distorted, bare (100) slab of cubic TaN, N atom (bonded to C and W, and to Ta of the surface) of intact adsorbed W(NtBu)2(NMe2)2, surface concentration Γ = 0.65 nm⁻²
functional: RPBE ΔSCF on r2SCAN+rVV10 geometries
remark: not checked against measurements; the thin slab distorts; the surface is metastable, as it has a lower form; the slab is probably too thin, so it may be 0.4 eV off; at best metastable, as a reacted form is lower; a bond of the surface opens
core-level N 1s binding-energy shift (relative to N bonded to C and W in gaseous W(NtBu)2(NMe2)2, after adding the adsorbate-free surface's work function): -1.14 eV

Ge(100)-p(2×2) (clean, buckled dimers), N atom (in C6H18N3Zr; bonded to 2 C and Zr; one of 2 alike) of the adsorbed product of the step Zr(NMe2)4 → Zr(NMe2)3* + NMe2*, surface concentration Γ = 0.78 nm⁻²
functional: HSE06 ΔSCF on r2SCAN+rVV10 geometries
remark: not checked against measurements; the product may have lower forms
N 1s XPS chemical shift referenced to nitrogen bonded to 2 C and Zr in gaseous tetrakis(dimethylamido)zirconium(IV): 0.24 eV

amorphous SiO2 with 4.1 F per nm², N atom (bonded to 3 C, and to Si of the surface) of intact adsorbed NMe3, coverage 0.69 per nm²
functional: HSE06 ΔSCF on r2SCAN+rVV10 geometries
remark: not checked against measurements; one small patch, and a learned potential made the glass; the surface is metastable, as it has a lower form
core-level N 1s binding-energy shift (relative to N bonded to 3 C in gaseous NMe3): 2.04 eV

h-BN (P63/mmc), B on N's site next to Mg on B's site, at the measured lattice, charge -1, atom: N with 2 B at 1.39 to 1.40 Å and 1 Mg at 1.93 Å, 1.6 Å from the defect
functional: HSE06 ΔSCF on r2SCAN geometries
remark: such values missed their lab check
E$_{B}$(N 1s) − E$_{B}$(N 1s, perfect crystal): -2.91 eV

Al$_{0.25}$Ga$_{0.75}$N with SiO$_{2}$ films on its polar faces, N atom (bonded to 1 Si at 1.74 Å, 1 Al at 2.00 Å and 2 Ga at 2.02 to 2.05 Å; bonded to the added Si; 1.3 Å into the Al0.25Ga0.75N from the interface at the metal face (0001) of Al0.25Ga0.75N) at a Ga dangling bond (backed by three N) with Si in place of the Ga (charge +2; 1.6 Å into the Al0.25Ga0.75N from the interface at the metal face (0001) of Al0.25Ga0.75N) in a stack
functional: PBEsol ΔSCF on HSE06 geometries
remark: atoms' shifts narrowly missed their lab check; one small model of the interface
N 1s XPS chemical shift relative to the average binding energy inside defect-free Al$_{0.25}$Ga$_{0.75}$N: 1.34 eV
initial-state component of the N 1s binding-energy shift, referenced to the average peak position inside the pristine Al$_{0.25}$Ga$_{0.75}$N: 1.17 eV
final-state contribution to the N 1s binding-energy shift relative to the mean line inside defect-free Al$_{0.25}$Ga$_{0.75}$N: 0.17 eV

wurtzite GaN (P63mc), F on N's site next to Mg on Ga's site, charge -1, atom: N with 3 Ga at 1.88 to 1.92 Å and 1 Mg at 2.02 Å, 2.0 Å from the defect
functional: r2SCAN ΔSCF
remark: such values missed their lab check
E$_{B}$(N 1s) − E$_{B}$(N 1s, perfect crystal): -1.14 eV
N 1s BE shift due to initial-state effects, relative to the perfect lattice: -1.30 eV
ΔE$_{B}$(N 1s) due to final-state effects (vs. the pristine host): 0.16 eV

silicon (100) surface in the 2×1 reconstruction with one fluorine atom bonded to each dimer atom, N atom (in C6H18N3Sn; bonded to 2 C and Sn; one of 3 alike) of reacted Sn(NMe2)4 (split into C6H18FN3Sn (with F from the slab, with no bond to the surface) and C2H6N (on Si)), surface concentration Γ = 0.85 nm⁻²
functional: PBEsol ΔSCF on r2SCAN+rVV10 geometries
remark: not checked against measurements; other products may be lower
shift in N 1s binding energy from that of N bonded to 2 C and Sn in tetrakis(dimethylamido)tin(IV) vapour: 0.61 eV

clean InP(110) slab, N atom (bonded to 2 C and Si, and to In of the surface) of intact adsorbed SiMe2(NMe2)2, surface concentration Γ = 0.68 nm⁻²
functional: PBEsol ΔSCF on r2SCAN+rVV10 geometries
remark: not checked against measurements
N 1s XPS chemical shift vs. N bonded to 2 C and one Si in gas-phase BDMADMS: 0.34 eV